Computed values

## OOH on Ir(111) with 7.8 preadsorbed CO per nm², 1.03 nm² cell
rev-vdW-DF2 results
remark: the layer rearranges into a higher form than its reference, and a lower one may exist; an adsorbed state may be short-lived
d_min(O–Ir), adsorbate O to surface Ir: 2.15 angstrom
intramolecular O–O bond length of the adsorbed species: 1.51 angstrom
intra-adsorbate O–H bond length: 0.98 angstrom